Simulation summary

[EAM (force field)] NiCu2Al3 (Fmm2) (remark: doubtful: it relaxed to a cell whose proportions differ from the given one's by over 8%): minimum optical phonon frequency ω_min at the Γ point (imaginary modes negative) = 51.72 cm^-1